Task: estimate the HSE06 result for Cs₂Na(CO₃)₂ [R-3m].
Answer: computed electronic band gap 0.0 eV